Simulation summary

Compound & Case & Functional & d$_{TS}$(C-H), breaking bond [Å] & Magnitude of the TS imaginary frequency with the slab atoms held fixed [cm-1] & net Bader charge of the adsorbate at the transition state [e] & ZPE(TS) − ZPE(reactant state) [eV] \\
\hline
the reaction CH3CH2I* → CH2CH2I* + H* on Ir(111) precovered with 1.9 hfac per nm² & 1.61 nm² cell, hfac: hexafluoroacetylacetonate & rev-vdW-DF2 & 1.49 & 863 & 0.46 & -0.12 \\